Calculated properties

formula  symmetry  system  theory  result
Sr2Zn6In  No. 164  -  LDA  volume 19.3 Å³/atom
Co2ZnGe  No. 123  nickel substitutional on cobalt, on 1 of 16 sublattice sites  MACE-MPA-0 (machine-learned potential)  substitution energy -0.12 eV
BaScO3  No. 221  hafnium substitutional on scandium, on 1 of 8 sublattice sites  r2SCAN  lattice constant a 4.178 Å; mean distance from the doped site to its 6 nearest neighbours 2.074 Å; change in volume per atom 0.151 %
InCu3O2  No. 49  -  PBEsol  density of states within about 0.4 eV of the Fermi level 0.196 states/eV per atom
RhCu2In  No. 123  silver substitutional on rhodium, on 1 of 8 sublattice sites  r2SCAN  lattice constant a 3.827 Å; lattice constant c 3.906 Å; mean distance from the doped site to its 12 nearest neighbours 2.764 Å; change in volume per atom 0.842 %
Ti5Pd3(110)  No. 123  6.1 Å thick  vdW-DF2  density of states within about 0.2 eV of the Fermi level 1.430 states/eV per atom
LuCuAl  P31m  -  HSE06  density of states within about 0.4 eV of the Fermi level 0.397 states/eV per atom
La4NiPdN4  No. 65  -  PBEsol  formation energy -1.25 eV/atom
Ni4Cu2Ag  No. 38  -  r2SCAN  density 9.491 g/cm³; mean distance to the nearest neighbour 2.462 Å; lattice constant a 3.599 Å; lattice constant b 3.600 Å; lattice constant c 25.38 Å; mean distance from Cu to its 12 nearest neighbours 2.589 Å
Lu2SnCl2  No. 164  freestanding sheet, N = 2 layers  LDA  work function 3.65 eV
PtCoGe  No. 156  -  PBEsol  bulk modulus 165 GPa
CuSn2  No. 225  -  PET-OMat-S (machine-learned potential)  formation energy 0.00 eV/atom